Simulation summary

| crystal | case | functional | remark | result |
|---|---|---|---|---|
| reaction Ru(CH2CHCHCH2)(PhEt)* → Ru(CH2CHCHCH2)* + PhEt* on Ru(0001) precovered with 1.3 PhEt per nm² | 1.59 nm² cell, PhEt: ethylbenzene | rev-vdW-DF2 | this method missed its lab check on clean surfaces' barriers; an earlier saddle may be higher | Ea from the adsorbed reactant 0.07 eV; ETS relative to the gas-phase reactant -2.54 eV |
| dissociation step *CHCCHCHCHC → *CHCCH + *CHCHC on the (211) facet of Rh | - | rev-vdW-DF2 | this method missed its lab check | Ea from the adsorbed reactant 1.32 eV |
| splitting of chemisorbed HBr into bromine and hydrogen adatoms on Mo(110) pre-covered by bromine at 3.6 atoms/nm² | 1.12 nm² cell | RPBE//rev-vdW-DF2 | the saddle is mainly another motion than the bond's breaking; the reactant is unbound in this method, so this means little | Ea from the adsorbed reactant 0.04 eV |